Computed values

1T-PtS₂, Ta_Pt defect, on 1 of 9 sublattice sites
functional: r2SCAN+rVV10
net magnetic moment of the simulation cell (spin only): 1.001 μB
maximum spin magnetic moment on a single atom: 0.323 μB

ZnFeLa₂O₆ (space group R3̄), neutral Fe_La defect, supercell of 40 atoms
functional: r2SCAN meta-GGA
net magnetic moment of the simulation cell (spin only): 21 μB
maximum spin magnetic moment on a single atom: 4.014 μB

Ca2CoSi2O7 (space group P-421m), Na substituting for Ca, 1 in 8
functional: DFT (PBEsol)
net magnetic moment of the simulation cell (spin only): 13 μB
maximum spin magnetic moment on a single atom: 2.530 μB

ordered RuAs₁.₅P₀.₅ (space group Pm), Re_Ru defect (next to 5 As and 1 P), on 1 of 8 sublattice sites
functional: r2SCAN-L
net magnetic moment of the simulation cell (spin only): 1 μB
maximum spin magnetic moment on a single atom: 0.628 μB

pyrite-type GeN₂, Cl_Ge defect, on 1 of 8 sublattice sites
functional: TASK
net magnetic moment of the simulation cell (spin only): 1 μB
maximum spin magnetic moment on a single atom: 0.244 μB

K2YBiS4 (space group P2/m), neutral Y-on-K antisite (site 2 of 2), 32-atom cell
functional: mTASK
remark: doubtful: the moment doesn't fit the electron count, so bands are partly filled on this k-mesh
net magnetic moment of the simulation cell (spin only): 1 μB
maximum spin magnetic moment on a single atom: 0.410 μB

Mo₃WS₄Te₄ (space group P6̄m2), Br_S defect (next to 3 Mo), on 1 of 16 sublattice sites
functional: DFT-LDA
remark: doubtful
net magnetic moment of the simulation cell (spin only): 0.127 μB
maximum spin magnetic moment on a single atom: 0.038 μB

SrSc2O4 (space group Fd-3m), Hg substituting for Sc, 1 in 8
functional: DFT-LDA
net magnetic moment of the simulation cell (spin only): 0.971 μB
maximum spin magnetic moment on a single atom: 0.189 μB

GaCo₆MgC₂ (space group Fm3̄m), neutral Co_Mg defect, supercell of 40 atoms
functional: DFT (PBEsol)
remark: doubtful
net magnetic moment of the simulation cell (spin only): 8.243 μB

cubic KTaO3, Ti substituting for K, 1 in 8
functional: r2SCAN meta-GGA
remark: doubtful: the moment doesn't fit the electron count, so bands are partly filled on this k-mesh
net magnetic moment of the simulation cell (spin only): 1.897 μB
maximum spin magnetic moment on a single atom: 1.426 μB

LN-type TiZnO₃, Cr_Ti defect, on 1 of 8 sublattice sites
functional: r2SCAN meta-GGA
net magnetic moment of the simulation cell (spin only): 2 μB
maximum spin magnetic moment on a single atom: 1.754 μB

Mg₂Ba₂Sb₂O (space group P6₃/mmc), neutral V_Sb defect, supercell of 42 atoms
functional: TASK
remark: doubtful
net magnetic moment of the simulation cell (spin only): 1.018 μB

Ca₄LiB₃N₆ (space group Im3̄m), neutral V_B defect, supercell of 28 atoms
functional: DSH
net magnetic moment of the simulation cell (spin only): 1 μB

Zn₆MgSe₅Te₂ (space group R3m), Au_Zn defect (site 2 of 6), on 1 of 18 sublattice sites
functional: MS-B86bl
remark: doubtful: the moment doesn't fit the electron count, so bands are partly filled on this k-mesh
net magnetic moment of the simulation cell (spin only): 0.556 μB
maximum spin magnetic moment on a single atom: 0.078 μB

BiSrLi (space group Pnma), neutral V_Bi defect, supercell of 24 atoms
functional: MVS
net magnetic moment of the simulation cell (spin only): 1.002 μB
maximum spin magnetic moment on a single atom: 0.028 μB

MgLiFrTe₂ (space group I4̄m2), neutral V_Li defect, supercell of 25 atoms
functional: MS1
net magnetic moment of the simulation cell (spin only): 0.998 μB
maximum spin magnetic moment on a single atom: 0.097 μB

AlRbS₂ (space group Ama2), neutral S_Al defect, supercell of 48 atoms
functional: DFT-LDA
net magnetic moment of the simulation cell (spin only): 1 μB
maximum spin magnetic moment on a single atom: 0.376 μB

HgCu₂SiS₄ (space group Pmn2₁), As_Hg defect, on 1 of 4 sublattice sites
functional: DFT (PBEsol)
net magnetic moment of the simulation cell (spin only): 1 μB
maximum spin magnetic moment on a single atom: 0.301 μB

Ga₃Cu₃SiSe₈ (space group P4̄), Mn_Cu defect (site 2 of 2), on 1 of 6 sublattice sites
functional: DFT-LDA
remark: doubtful: the moment doesn't fit the electron count, so bands are partly filled on this k-mesh
net magnetic moment of the simulation cell (spin only): 4.218 μB
maximum spin magnetic moment on a single atom: 4.086 μB

W₂NaRb₃O₈ (space group P3̄m1), W-site vanadium, on 1 of 6 sublattice sites
functional: r2SCAN meta-GGA
net magnetic moment of the simulation cell (spin only): 1 μB
maximum spin magnetic moment on a single atom: 0.386 μB

K2LiBO3 (space group P1), P substituting for O (site 3 of 3), 1 in 18
functional: r2SCAN+rVV10
net magnetic moment of the simulation cell (spin only): 1 μB
maximum spin magnetic moment on a single atom: 0.289 μB

α-Ga₂O₃, Au_Ga defect, on 1 of 16 sublattice sites
functional: DFT (PBEsol)
net magnetic moment of the simulation cell (spin only): 2 μB
maximum spin magnetic moment on a single atom: 0.850 μB

MnTlAsI₆ (space group P312), neutral Mnᵢ defect, supercell of 27 atoms
functional: DFT (PBEsol)
net magnetic moment of the simulation cell (spin only): 20 μB
maximum spin magnetic moment on a single atom: 4.424 μB

WBa₂O₃F₄ (space group Cc), H_O defect (site 2 of 3), on 1 of 12 sublattice sites
functional: MS-PBEl
net magnetic moment of the simulation cell (spin only): 1 μB
maximum spin magnetic moment on a single atom: 0.706 μB